Simulation summary

r2SCAN predicts that Bi substituting for Si at the Ti<sub>5</sub>Si<sub>3</sub>(0001)/Si(111) interface (1.95×10¹⁴ per cm²) (remark: a nearly equal site gives another shift; an idealized interface; this method failed its lab check) has an n-type SBH modulation by the interfacial dopant, relative to the undoped contact of -0.22 eV. r2SCAN with HSE06 band edges gives a NiAl contact on Ge(001) (remark: this method failed its lab check) an n-type Schottky barrier height of 0.55 eV and a p-type Schottky barrier height of 0.10 eV.